* ScSnS3 [R3]: r²SCAN+rVV10 theoretical density 3.84 g/cm^3, cohesive energy per atom 4.65 eV per atom
* CuFeSe2 [P-4m2, no. 115]: r2SCAN theoretical density 5.46 g/cm^3, formation energy with respect to competing phases 31 meV atom⁻¹, cohesive energy per atom 3.76 eV per atom [experimental value: CuFeSe2 (eskebornite, Pm-3m): density = 5.44 g/cm³ (calculated from X-ray cell)]